Compound & System & Functional & Remark & Spring constant for stretching between molybdenum and the closest nitrogen atom [eV/Å²] & Mo–N stretching force constant for the 2nd to 4th nearest N atoms [eV/Å²] \\
\hline
wurtzite InN & $\mathrm{Mo_{In}}$ center, charge +3 & GGA-PBEsol & from a small supercell, whose images affect the defect strongly; the host's gap nearly or wholly closes in this functional & 17.0 & 15.5 \\